Simulation summary

## V_N in an a-Al2O3 stack with TiN(001) electrodes on both sides and 5.2 excess O/nm², in the electrode, 4.3 Å from interface 1, coordinated by 6 Ti, 8.6×10¹³ cm⁻²
LAK results
remark: one site in one model; not checked against measurements
formation energy at the electrode's Fermi level (against N2 molecules): 3.11 eV